Computed values

rSCAN gives rhombohedral Fe3Cd2Si (R-3m, rhombohedral) (remark: doubtful: it includes the strain energy of another functional's geometry) an E_f of 0.09 eV per atom.
HSE06 gives fluorite-type CoSi2 (Fm-3m) an E_f of -0.32 eV per atom. Experimentally, it has a formation enthalpy of -102.9 kJ/mol.
HSE06 predicts that Hf3NbNi2 (Fmm2) has an E_f of -0.24 eV per atom.
r2SCAN-L gives monoclinic MgCa2Te3 (Cc, monoclinic) an E_f of -1.37 eV per atom.
WC gives trigonal Ru2W3NbC3 (P3m1, trigonal) (remark: doubtful: it includes the strain energy of another functional's geometry) an E_f of 0.07 eV per atom.
PBEsol gives SrCa2Ga (P4mm) an E_f of -0.21 eV per atom.
LDA gives orthorhombic PbCs2Sb2 (Ibam, orthorhombic) an E_f of -0.34 eV per atom.
r2SCAN predicts that ZrPtPb (F-43m) has an E_f of -0.89 eV per atom.
PET-OMat-S (machine-learned potential) gives hexagonal AlAg2Y (P6_3/mmc, hexagonal) an E_f of -0.34 eV per atom.
LAK gives AlB4P4Sb (I-4) (remark: doubtful: it includes the strain energy of another functional's geometry) an E_f of -0.24 eV per atom.
PBEsol gives hexagonal PdTaSi (P-62m, hexagonal) an E_f of -0.62 eV per atom.
r2SCAN+rVV10 predicts that tetragonal GaNi2Ta (P4/mmm, tetragonal) has an E_f of -0.31 eV per atom.
TPSS predicts that orthorhombic HfSeH2 (Pmn2_1, orthorhombic) (remark: doubtful: it includes the strain energy of another functional's geometry) has an E_f of -0.82 eV per atom.
r2SCAN gives orthorhombic Co4La2SbAs3 (Amm2, orthorhombic) an E_f of -0.70 eV per atom.
PBEsol+D3(BJ) gives hexagonal Cd3N2 (P6_3/mmc, hexagonal) an E_f of 0.51 eV per atom. As measured, Cd3N2 (Ia-3) has a formation enthalpy of 162 kJ/mol (298 K).
r2SCAN+SOC gives Cu2HgPbSSe3 (Cm) an E_f of -0.27 eV per atom.
r2SCAN gives orthorhombic InTi2 (Cmcm, orthorhombic) an E_f of -0.21 eV per atom.
OFR2 predicts that monoclinic In3BP2Sb2 (Cm, monoclinic) has an E_f of 0.05 eV per atom.
PET-OMat-S (machine-learned potential) gives hexagonal VW2TaP4 (P-6m2, hexagonal) an E_f of -0.65 eV per atom.
HSE06 gives tetragonal RhCa2 (I4/mcm, tetragonal) (remark: doubtful: it includes the strain energy of another functional's geometry) an E_f of -0.37 eV per atom.
MACE-MPA-0 (machine-learned potential) gives Cd3ZnS4 (R3m) an E_f of -0.67 eV per atom.
PET-OMAD-S (machine-learned potential) predicts that CuGa3Sb2Te2 (P-4m2) has an E_f of -0.17 eV per atom.
PBEsol predicts that Ta6Cr2MoCo3 (Immm) has an E_f of -0.11 eV per atom.
HSE06 gives monoclinic Mg3S2Se (Cc, monoclinic) an E_f of -1.51 eV per atom.
r2SCAN+rVV10 predicts that trigonal ZrHf2Ba3O9 (P-3m1, trigonal) has an E_f of -3.71 eV per atom.
BEEF-vdW predicts that rhombohedral In2GeO (R-3m, rhombohedral) has an E_f of -0.51 eV per atom.
LDA predicts that Mg4Bi2O (I4/mmm) has an E_f of -0.98 eV per atom.
r2SCAN predicts that orthorhombic Sr8SbAs3 (Amm2, orthorhombic) has an E_f of -1.04 eV per atom.
PBEsol predicts that MoTi5C4Si2 (P3m1) has an E_f of -0.83 eV per atom.
HSE06 predicts that trigonal GaAlPBi (P3m1, trigonal) (remark: doubtful: it includes the strain energy of another functional's geometry) has an E_f of -0.22 eV per atom.
PBEsol gives cubic Hf3MgC4 (Pm-3m, cubic) an E_f of -0.38 eV per atom.
r2SCAN gives monoclinic SnCaBaF8 (Cm, monoclinic) an E_f of -3.54 eV per atom.